Calculated properties

alpha-CaF2, interstitial argon (Ar_i) by HSE06 (remark: a lower state may be missing; this method missed its lab check) → only stable charge 0.00 e
reaction Si3H8* → SiH3SiHSiH3* + H* on Si-terminated MnP-type RhSi(011) (axes b < a < c) precovered with 4.4 PF3 per nm², in-plane cell area 1.58 nm² by r²SCAN+rVV10//rev-vdW-DF2 (remark: not checked against measurements; it may split as it lands; an adsorbed state may be short-lived) → reaction energy (each species adsorbed separately) -0.20 eV
*CH3CH2OH → *CH2CH2OH + *H on N(CH3)2*-precovered Mo(110), 4.5 N(CH3)2* nm⁻², in-plane cell area 1.12 nm² by rev-vdW-DF2 (remark: this method missed its lab check on clean surfaces' barriers; the layer rearranges into a higher form than its reference, and a lower one may exist; it binds differently on the clean surface) → energy of the transition state less that on the clean surface, both relative to the gas 0.95 eV
amorphous In-Ga oxide (In:Ga = 1:2), Ga atom (bonded to 5 O; 3.30 Å from the defect) at an O vacancy with one H 3.6 Å away (charge -1; as H on metal; the missing O was bonded to 1 In and 2 Ga; the metals nearest to the vacant site are In at 1.5 Å, Ga at 1.7 Å, In at 2.5 Å, Ga at 3.0 Å and Ga at 3.3 Å) by LAK on r²SCAN geometries (remark: such values missed their lab check; a learned potential made the glass; metals trap two of the electrons, and in HSE06 such forms are almost never as stable as charge +1) → quadrupole coupling C_Q of ⁷¹Ga 9.1 MHz
the aqueous cleavage of the Si-N bond of Si(CH3)(NH2)2-NHSiH3 (a cluster model of SiCN) by two HF, 3 further explicit waters, etchant at 1 mol/L, its parts already together, associative path by ωB97M-V/C-PCM//B3LYP-D4 (remark: this method missed its lab check) → Gibbs energy of the fourth intermediate relative to the separated reactants (adduct, 25 °C) -47.0 kJ/mol, Gibbs energy of the fifth transition state relative to the separated reactants (H transfer, 25 °C) -39.6 kJ/mol, Gibbs energy of the fifth intermediate relative to the separated reactants (adduct, 25 °C) -34.5 kJ/mol, Gibbs energy of the sixth transition state relative to the separated reactants (Si-N breaks, 25 °C) -35.7 kJ/mol, Gibbs energy of the product complex relative to the separated reactants (25 °C) -99.6 kJ/mol
gaseous GaMe3(AsH3), name: (arsine)trimethylgallium by binary-encounter-Bethe (BEB) theory on G0W0 levels//ωB97X-D3(BJ) (remark: not checked against measurements) → total electron-impact ionization cross section at 10 eV 0.201 Å², total electron-impact ionization cross section at 12 eV 1.02 Å², total electron-impact ionization cross section at 15 eV 3.18 Å², total electron-impact ionization cross section at 20 eV 7.78 Å², total electron-impact ionization cross section at 30 eV 13.8 Å², total electron-impact ionization cross section at 50 eV 18.2 Å²
a (100) superlattice of anatase TiO2 and GeO2, 2 and 2 cation planes in turn, stress-free, space group Pmna, the ideal anatase cell's axes by PBEsol (remark: the same calculation in r2SCAN+rVV10 missed its lab check) → soft-mode frequency along a 283 cm-1, soft-mode frequency along b 269 cm-1, soft-mode frequency along c 303 cm-1, soft-mode share of the ionic permittivity along a 0.55, soft-mode share of the ionic permittivity along b 0.52, soft-mode share of the ionic permittivity along c 0.24
non-crystalline Ga-Zn oxide of metal composition Ga:Zn = 1:1, O atom (bonded to 1 Ga and 2 Zn at 1.86 to 2.04 Å), defect-free quenched configuration #6 by HSE06 on r²SCAN geometries (remark: such values missed their lab check; a learned potential made the glass; the sign means little, as η is near 1) → quadrupole coupling C_Q of ¹⁷O -3.70 MHz
bare (101) surface of anatase TiO2, C atom (bonded to H and 2 C; one of 3 alike) of intact adsorbed pyridine, adsorbate coverage of 0.86 per nm² by r²SCAN ΔSCF on r²SCAN+rVV10 geometries (remark: not checked against measurements) → core-level C 1s binding-energy shift (relative to C bonded to H and 2 C in gaseous pyridine, a mean over 3 such atoms) 0.08 eV, initial-state part of the C 1s shift (relative to C bonded to H and 2 C in gaseous pyridine, a mean over 3 such atoms) 1.19 eV, final-state (screening) part of the C 1s shift (relative to C bonded to H and 2 C in gaseous pyridine, a mean over 3 such atoms) -1.11 eV
zinc blende CSi, chromium on the silicon site (Cr_Si), 3C, charge +1, S=1/2, nearly D2d-symmetric by r²SCAN on HSE06 geometries → net spin on all the C atoms -0.28 electrons, net spin on all the Cr atoms 1.22 electrons, net spin on all the Si atoms 0.07 electrons
amorphous SiO2 on amorphous InGaZnO4, Ga atom (bonded to 5 O at 1.80 to 2.19 Å; 4.1 Å from the defect's centre; 0.9 Å into the amorphous InGaZnO4 from the interface) at C on O's site with added H (charge +7; 4.5 Å into the amorphous InGaZnO4 from the interface) in a stack by HSE06 (remark: one small model of the interface; includes a wider rearrangement of the stack; an unsure alignment; atoms move off their sites) → intrinsic-atomic-orbital (IAO) charge of Ga (ground state) 1.16 e
diamond (C), substitutional palladium atom (Pd_C), charge state -1, 3 unpaired electrons by r²SCAN + T-matrix (remark: not checked against measurements; leaves out scattering by the defect's spin or reorientation) → lowest resonant phonon-scattering frequency (sharp or broad, from the scattering phase shifts) 5.6 THz
the reactant complex of the gas-phase protolysis YCl3 + (CH3)3CNH2 → Y((CH3)3CNH)Cl2 + HCl, singlet by ωB97X-D3(BJ) → entropy at 298 K and 1 bar relative to the separated reactants -159.9 J/(mol K), total Hirshfeld charge on the first reactant's atoms -0.35 e
alpha-Ge, substitutional cadmium atom (Cd_Ge), at the measured lattice, charge 0, spin 1, about C3v symmetry, nucleus: Ge with 3 Ge at 2.43 Å and 1 Cd at 2.51 Å, 4.17 Å from the atom with the most spin by r²SCAN on HSE06 geometries (remark: probably depends on the cell's size; sensitive to the k-mesh; rough, as it's sensitive to the k-mesh; the isotropic part lacks core polarization) → isotropic ⁷³Ge hyperfine coupling a 2.53 MHz, axial ⁷³Ge hyperfine coupling b (A∥ = a + 2b) 0.19 MHz
non-crystalline In-Zn oxide of metal composition In:Zn = 2:1, In atom (bonded to 5 O; 3.40 Å from the defect) at an O vacancy holding one H (charge +1; as H on metal; the missing O was bonded to 3 In and 1 Zn; nearest metals In at 2.1 Å, In at 2.2 Å, In at 2.5 Å, Zn at 2.7 Å and In at 3.6 Å) by r²SCAN (remark: not checked against measurements; a learned potential made the glass; includes a lasting rearrangement of the glass; without the cell's charged background, about 0.2 eV higher per unit of positive charge; with the core hole its sign may differ) → initial-state In 1s binding-energy shift (relative to its element's mean in the defect-free film) -0.27 eV, initial-state In 1s binding-energy shift (relative to the same atom without the defect) -0.06 eV
rock salt GaN with Be on 12.5% of the cation sites and Sn on 12.5% of the cation sites, stress-free, one quasi-random Ga36Be6Sn6N48 cell by r²SCAN+rVV10 (remark: this method missed its lab check) → energy relative to the wurtzite phase 756.5 meV per formula unit